LaI<sub>2</sub> [I4/mmm] by rev-vdW-DF2 -> formation energy -1.47 eV per atom
Mo<sub>4</sub>Al<sub>3</sub>Ge<sub>5</sub> [Pm] by r²SCAN -> formation energy -0.09 eV per atom
Ra<sub>3</sub>Sn [Pnma] by r²SCAN -> shear modulus G 8 GPa, E-modulus 18 GPa
ε-FeSi by r²SCAN (remark: the magnetic order is undecided) -> net magnetic moment μ 0.00 Bohr magnetons per atom; vs expt.: FeSi (phase not stated): saturation moment per atom 0.1 μB (5 K, disordered alloy, per Fe atom, magnetisation measurements)